ZnCdSi2As4 (C2) by HSE06 hybrid DFT → calculated density 4.866 g/cm^3, mean distance to the closest neighbouring atom 2.409 Å, average nearest-neighbor distance around Zn (CN = 4) 2.496 Å, average nearest-neighbor distance around Cd (CN = 4) 2.617 Å
CaZn2Bi2 (P-3m1), (10-11) face, 3.5 Å film by HSE06 hybrid DFT (remark: doubtful: it includes the strain energy of another functional's geometry) → surface energy γ 0.4 J m-2